| compound | symmetry | functional | remark | formation enthalpy [eV per atom] |
|---|---|---|---|---|
| Zr3NbC2Ge2 | Cmm2 | r2SCAN meta-GGA | - | -0.18 |
| AgAsNF | R3m | DFT-LDA | doubtful: it includes the strain energy of another functional's geometry | -0.29 |
| InB7N8 | Cmm2 | PBE+D3(BJ) | - | -0.75 |
| TaFe2B4 (tantalum iron boride) | Immm | PET-OMat-S (machine-learned potential) | - | -0.50 |